Calculated properties

LaLuAl4 in No. 216 by r²SCAN+rVV10 => mass per unit volume 5.65 g cm⁻³, energy above the convex hull of competing phases 54 meV atom⁻¹, E_coh 4.46 eV atom⁻¹, N(E_F) 0.84 per eV per atom
Ho3ScO6 in R-3 by r2SCAN meta-GGA => mass per unit volume 7.62 g cm⁻³, energy above the convex hull of competing phases -7 meV atom⁻¹
Hf2AuAl3 in R-3m by r2SCAN meta-GGA => mass per unit volume 10.19 g cm⁻³, energy above the convex hull of competing phases -22 meV atom⁻¹, E_coh 5.08 eV atom⁻¹, N(E_F) 0.44 per eV per atom
CaGeTe2 in No. 166 by optB86b-vdW => mass per unit volume 5.17 g cm⁻³, energy above the convex hull of competing phases 70 meV atom⁻¹
Zr5Si3N in No. 193 by r2SCAN meta-GGA => mass per unit volume 6.04 g cm⁻³, energy above the convex hull of competing phases 0 meV atom⁻¹, E_coh 6.42 eV atom⁻¹, N(E_F) 0.36 per eV per atom
Ho3GaTe2 in C2/m by r²SCAN+rVV10 => mass per unit volume 8.27 g cm⁻³, energy above the convex hull of competing phases 15 meV atom⁻¹, N(E_F) 0.22 per eV per atom
Na2Sr2Si5O13 in No. 2 by r2SCAN meta-GGA => mass per unit volume 3.15 g cm⁻³, energy above the convex hull of competing phases 18 meV atom⁻¹, E_coh 6.00 eV atom⁻¹
Zr2Cu in No. 139 by r2SCAN meta-GGA => mass per unit volume 7.05 g cm⁻³, energy above the convex hull of competing phases -25 meV atom⁻¹, E_coh 5.22 eV atom⁻¹, N(E_F) 0.53 per eV per atom
Li2Se2 in No. 194 by r2SCAN meta-GGA => mass per unit volume 3.65 g cm⁻³, energy above the convex hull of competing phases 60 meV atom⁻¹, E_coh 3.07 eV atom⁻¹
Y5Sn3 in P63/mcm by r2SCAN meta-GGA => mass per unit volume 5.80 g cm⁻³, energy above the convex hull of competing phases -84 meV atom⁻¹, E_coh 4.66 eV atom⁻¹, N(E_F) 0.51 per eV per atom
NdCoSi in No. 129 by r2SCAN meta-GGA => mass per unit volume 6.72 g cm⁻³, energy above the convex hull of competing phases -59 meV atom⁻¹, N(E_F) 0.32 per eV per atom
AgBC4N4 in No. 215 by r2SCAN meta-GGA => mass per unit volume 1.95 g cm⁻³, energy above the convex hull of competing phases 585 meV atom⁻¹, E_coh 5.56 eV atom⁻¹ [experiment: density 1.964 g/cm³ (cubic, X-ray density)]
beta-AgVO3 in No. 8 by r²SCAN+rVV10 => mass per unit volume 5.62 g cm⁻³, energy above the convex hull of competing phases -14 meV atom⁻¹, E_coh 5.20 eV atom⁻¹ [experiment: AgVO3 (orthorhombic): density 5200 kg/m³]
B2 ScRu in Pm-3m by revTPSS => mass per unit volume 7.56 g cm⁻³, N(E_F) 0.85 per eV per atom [experiment: density 7.4 g/cm³ (B2)]
AgHg2GaSe4 in No. 8 by r²SCAN+rVV10 => mass per unit volume 6.98 g cm⁻³, energy above the convex hull of competing phases 53 meV atom⁻¹, E_coh 2.64 eV atom⁻¹
LiInGe2O6 pyroxene by r²SCAN+rVV10 => mass per unit volume 5.05 g cm⁻³, energy above the convex hull of competing phases 34 meV atom⁻¹, E_coh 4.89 eV atom⁻¹
BaAg2Sn2 in No. 139 by r2SCAN meta-GGA => mass per unit volume 7.24 g cm⁻³, energy above the convex hull of competing phases -13 meV atom⁻¹, N(E_F) 0.35 per eV per atom [experiment: density 7.47 g/cm³ (ThCr2Si2 type, X-ray density, X-ray diffraction)]
CrReO4 in No. 12 by r²SCAN+rVV10 => mass per unit volume 8.24 g cm⁻³, energy above the convex hull of competing phases -13 meV atom⁻¹, E_coh 5.92 eV atom⁻¹, N(E_F) 0.10 per eV per atom
ilmenite-type MgSnO3 in No. 148 by r2SCAN meta-GGA => mass per unit volume 5.62 g cm⁻³, energy above the convex hull of competing phases 9 meV atom⁻¹, E_coh 5.01 eV atom⁻¹
ordered BaZr0.25Ti0.75O3 in No. 107 by r2SCAN meta-GGA => mass per unit volume 6.06 g cm⁻³, energy above the convex hull of competing phases 7 meV atom⁻¹, E_coh 6.55 eV atom⁻¹
Zr3InN in No. 221 by r2SCAN meta-GGA => mass per unit volume 7.29 g cm⁻³, energy above the convex hull of competing phases 98 meV atom⁻¹, E_coh 5.81 eV atom⁻¹, N(E_F) 0.81 per eV per atom
Ta2GeC in No. 194 by r2SCAN meta-GGA => mass per unit volume 13.11 g cm⁻³, energy above the convex hull of competing phases 1 meV atom⁻¹, E_coh 7.39 eV atom⁻¹, N(E_F) 0.29 per eV per atom
La5Si3 in No. 140 by r2SCAN meta-GGA => mass per unit volume 5.71 g cm⁻³, energy above the convex hull of competing phases -10 meV atom⁻¹, E_coh 4.88 eV atom⁻¹, N(E_F) 0.66 per eV per atom [experiment: density 5.828 g/cm³ (X-ray)]
ordered Mg0.25Zn0.75O in No. 8 by r²SCAN+rVV10 => mass per unit volume 5.03 g cm⁻³, energy above the convex hull of competing phases 31 meV atom⁻¹, E_coh 4.24 eV atom⁻¹